Calculated properties

Ag1 Ni1 O4 Pb1 (Imma)
functional: PBE+U
volume: 13.5 Å³/atom

ordered Sc0.5In0.5N (I4_1/amd)
functional: PET-OMAD-S (machine-learned potential)
remark: without LO-TO splitting
highest zone-center phonon: 512 cm-1

Ca1 F6 Sr2 (Immm), at 5 GPa
functional: PBEsol
longest distance from F to its first shell of neighbours: 2.934 Å
change in volume: -5.551 %

Ge2 O6 Sn1 Ti1 (P4/mmm)
functional: BLYP
volume: 13.0 Å³/atom

ordered AlP0.2As0.8 (Cm)
functional: PET-OMat-S+D3(BJ) (machine-learned potential)
volume: 22.2 Å³/atom

InAlO3 (P63/mmc), at 3 GPa
functional: PBEsol
volume: 10.8 Å³/atom

MnFePd3Ni3 (P4mm)
functional: rSCAN
density of states within about 0.2 eV of the Fermi level: 0.559 states/eV per atom
spin polarisation near the Fermi level: -45.35 %
largest spin moment on one atom: 3.875 μB

Al1 Ga5 N6 (P3m1)
functional: PBE
volume: 11.6 Å³/atom